formula; space group; system; method; remark; substitution energy [eV]
Hf2MnRh; P4/mmm; chromium atom occupying a manganese lattice site (Cr_Mn), on 1 of 8 sublattice sites; r2SCAN meta-GGA; -; 0.69
Nb3V8Zr; P3m1; hafnium atom occupying a vanadium lattice site (Hf_V) (site 2 of 4), on 1 of 24 sublattice sites; SevenNet-0 (machine-learned potential); -; 0.57
M'-yttrium tantalate; P2/c; iridium atom occupying an yttrium lattice site (Ir_Y), on 1 of 4 sublattice sites; optB88-vdW; doubtful: it includes the strain energy of another functional's geometry; 9.88
BaCo2N2; I4/mcm; B substituting for N, 1 in 12; r2SCAN meta-GGA; -; 1.46
aluminum arsenide; P4_2/mnm; antimony atom occupying an arsenic lattice site (Sb_As), on 1 of 16 sublattice sites; HSE06 hybrid DFT; doubtful: it includes the strain energy of another functional's geometry; 0.94
Cd2Hg2SeTe3; Pmm2; arsenic atom occupying a tellurium lattice site (As_Te) (site 1 of 2), on 1 of 12 sublattice sites; DFT-LDA; doubtful: it includes the strain energy of another functional's geometry; 0.80
cubic antiperovskite Ba3OSn; -; selenium atom occupying an oxygen lattice site (Se_O), on 1 of 8 sublattice sites; DFT-LDA; -; 3.84
AlGa4P2Sb3; Cm; selenium atom occupying a phosphorus lattice site (Se_P) (next to 1 Al and 3 Ga), on 1 of 6 sublattice sites; r2SCAN meta-GGA; -; 0.11
rutile germanium dioxide; -; platinum atom occupying a germanium lattice site (Pt_Ge), on 1 of 8 sublattice sites; r2SCAN+rVV10; -; 3.86
AlN2Zr3; P6_3/mmc; hafnium atom occupying a zirconium lattice site (Hf_Zr) (6-fold site), on 1 of 24 sublattice sites; optB88-vdW; doubtful: it includes the strain energy of another functional's geometry; -0.04
As3SbSi2Zn2; C2; bismuth atom occupying an antimony lattice site (Bi_Sb), on 1 of 4 sublattice sites; DFT (PBEsol); -; 0.50
Mo3NbS2Se6; P-6m2; arsenic atom occupying a selenium lattice site (As_Se) (site 3 of 3), on 1 of 18 sublattice sites; rev-vdW-DF2; doubtful: it includes the strain energy of another functional's geometry; 1.42
Fe5PdPt4; P2/m; aluminum atom occupying an iron lattice site (Al_Fe) (next to 4 Fe, 2 Pd and 6 Pt), on 1 of 20 sublattice sites; PET-OMat-S (machine-learned potential); -; -1.54
AsLa4S2Sn; P2/m; silicon atom occupying an arsenic lattice site (Si_As), on 1 of 4 sublattice sites; PET-MAD-S 1.6 (machine-learned potential); -; 2.36
As2Ba3Ca3P4; P-62m; antimony atom occupying an arsenic lattice site (Sb_As), on 1 of 6 sublattice sites; HSE06 hybrid DFT; -; 0.29
AgCu2; C2/m; gold atom occupying a silver lattice site (Au_Ag) (13-fold site), on 1 of 12 sublattice sites; MACE-MPA-0 (machine-learned potential); doubtful: it relaxed to a cell whose proportions differ from the given one's by over 8%; -0.29
AlCuPt2; I4/mmm; tin atom occupying an aluminum lattice site (Sn_Al), on 1 of 8 sublattice sites; r2SCAN+D3(BJ)+SOC; doubtful: it includes the strain energy of another functional's geometry; 1.72
Nb2O8TaV; P2/m; iron atom occupying a niobium lattice site (Fe_Nb), on 1 of 4 sublattice sites; r2SCAN+rVV10; doubtful: it includes the strain energy of another functional's geometry; 1.96
YB6; Pm-3m; Sb substituting for Y, 1 in 8; r2SCAN-L; doubtful: it includes the strain energy of another functional's geometry; 6.84
Au2In3Pd3; P6_3/mcm; platinum atom occupying a gold lattice site (Pt_Au), on 1 of 8 sublattice sites; r2SCAN meta-GGA; -; -0.14
Ca3Ir4Si4; I-42m; Cu substituting for Ir, 1 in 12; HSE06 hybrid DFT; -; 1.41
NiRh2Zn4; I4/mmm; gallium atom occupying a zinc lattice site (Ga_Zn), on 1 of 16 sublattice sites; PET-MAD-S 1.6 (machine-learned potential); -; -0.54
Co3Cu3S8; R-3m; iron atom occupying a copper lattice site (Fe_Cu) (6-fold site), on 1 of 6 sublattice sites; MACE-MPA-0 (machine-learned potential); -; -1.40
In2Pt3; P6_3/mmc; bismuth atom occupying a platinum lattice site (Bi_Pt), on 1 of 24 sublattice sites; HSE06 hybrid DFT; doubtful: it includes the strain energy of another functional's geometry; 2.18